Computed values

triclinic Ga<sub>3</sub>N<sub>5</sub>Sr<sub>3</sub> (010) in P-1, no. 2, terminated by N over Sr, from the bulk band edges; r²SCAN; ionization energy 3.38 eV
monoclinic Ba<sub>3</sub>Ca<sub>2</sub>SrTe<sub>6</sub> (100) in C2/m, no. 12, terminated by Te over BaCaTe, from the bulk band edges; r2SCAN+rVV10; electron affinity (EA) 2.89 eV
trigonal Al<sub>3</sub>Cl<sub>12</sub>Tb in P3<sub>1</sub>12, no. 151, missing chlorine atom (VCl), 6c position, (x, y, z) = (0.01, 0.18, 0.51); HSE (remark: 4f levels left out); transition level ε(+1/0) measured from the VBM 3.70 eV; transition level ε(+1/0) measured down from the CBM 1.95 eV; transition level ε(0/-1) measured from the VBM 3.70 eV; transition level ε(0/-1) measured down from the CBM 1.94 eV
orthorhombic La<sub>2</sub>O<sub>5</sub>Ti, missing oxygen atom (VO), 4c position, (x, y, z) = (0.26, 0.25, 0.38); HSE (remark: further charges may be stable); transition level ε(+2/0) measured from the VBM 4.15 eV; transition level ε(+2/0) measured down from the CBM 0.98 eV
MnPtCl6 in C2; r2SCAN+U+rVV10; computed smallest direct band-gap energy E<sub>g</sub>,dir 1.75 eV; computed fundamental gap including spin–orbit effects 1.57 eV
monoclinic Ca<sub>2</sub>Fe<sub>7</sub>O<sub>11</sub> (001) in C2/m, no. 12, terminated by O over Fe, from the bulk band edges; r²SCAN; electron affinity (EA) 4.64 eV
orthorhombic C<sub>4</sub>N<sub>4</sub>PtRb<sub>2</sub> (101) in Imma, no. 74, terminated by N over C, from the bulk band edges; HSE; electron affinity (EA) 3.39 eV
FeOCl-type INTi (001), terminated by I over Ti; r2SCAN+rVV10; vacuum work function 5.47 eV
inverse trirutile Cr<sub>2</sub>O<sub>6</sub>W (110), terminated by O (out of 3 O) over 2 O (out of 3 O) and Cr<sub>4</sub>W<sub>2</sub>O<sub>6</sub>; r2SCAN+U; offset of occupied surface levels above the VB edge 0.27 eV; direction-averaged surface stress (tensile positive) 0.6 N/m
Cd8Te7Se in F-43m, Se on Cd's site, site 16e at 0.13 0.13 0.13; HSE (remark: further charges may be stable); luminescence band width at 300 K for capture of an electron by the defect with charge +1 0.38 eV
KNbF6 in P42/mcm, (102) surface, ending in F over F and F, from the bulk band edges; r²SCAN; electron affinity (EA) 3.92 eV
monoclinic Li<sub>5</sub>O<sub>5</sub>Ta in C2/m, no. 12, magnesium replacing lithium (MgLi), Wyckoff 4i, at 0.29 0 0.15 in direct coordinates; r2SCAN with HSE06 band edges (remark: further charges may be stable); zero-phonon transition energy for hole capture by the q = 0 defect 4.70 eV; Franck-Condon shift d<sub>FC</sub> for capture of a hole by a center of charge 0 0.62 eV; average vibrational quantum for hole capture by a center of charge 0 91 meV; Huang–Rhys factor S (lower bound, hole capture, q = 0) 6.8; classical barrier height E<sub>b</sub> for nonradiative h⁺ capture at q = 0 6.71 eV; peak photon energy emitted if hole capture by the 0 charge state is radiative 4.08 eV